With hybrid DFT (HSE06), we obtain for Au1 Fe1 Hf1 Si2 (space group I-4m2, No. 119) an average volume per atom of 14.7 Å³/atom.

Calculations on Ga1 Rh6 Ta1 (space group P4/mmm, No. 123) with PET-OMat-S (machine-learned potential) yield an average volume per atom of 14.5 Å³/atom.

Calculations on Cu1 P1 Se1 Te1 (space group R3m, No. 160) with hybrid DFT (HSE06) yield an average volume per atom of 24.3 Å³/atom.

With MS2, we obtain for Al1 As1 Ga1 P1 (space group P3m1, No. 156) an average volume per atom of 21.7 Å³/atom.

Calculations on Ir6Al5Si (space group Cmmm) with hybrid DFT (HSE06) yield an average volume per atom of 13.3 Å³/atom.

With DFT (PBEsol), we obtain for Cr5Pb (space group Cmmm) an average volume per atom of 13.0 Å³/atom.

Calculations on Au1 Ba2 Ni1 Sb2 (space group P-6m2, No. 187) with GAM yield an average volume per atom of 32.0 Å³/atom.

With DFT (PBEsol), we obtain for As3 Li4 P1 Sr4 (space group Pm, No. 6) (P = 2 GPa) an average volume per atom of 21.2 Å³/atom.

Calculations on Au2 Nb1 Se1 (space group R-3m, No. 166) with DFT (r2SCAN) yield an average volume per atom of 20.7 Å³/atom.

With DFT (PBEsol), we obtain for Cr3 Ni1 P4 (space group Cm, No. 8) an average volume per atom of 11.8 Å³/atom.

With DFT (PBEsol), we obtain for Y6ScBN8 (space group P2/m) an average volume per atom of 13.0 Å³/atom.

With SevenNet-0 (machine-learned potential), we obtain for elpasolite Rb$_{2}$KYF$_{6}$ (space group Fm-3m, No. 225) an average volume per atom of 21.4 Å³/atom.